As4 Ga4 Sr1 in P-3m1, temperature: 300, grain: 50; Boltzmann equation in PET-MAD, on a structure that the potential relaxed and DFT didn't; average lattice thermal conductivity at 300 K for a grain size of 50 nm (BTE, machine-learning potential) 5.24 W/m-K
As1 Li1 Sr1 in P-6m2, temperature: 300, grain: 50; Boltzmann equation in PET-MAD, on a structure that the potential relaxed and DFT didn't; average lattice thermal conductivity at 300 K for a grain size of 50 nm (BTE, machine-learning potential) 2.83 W/m-K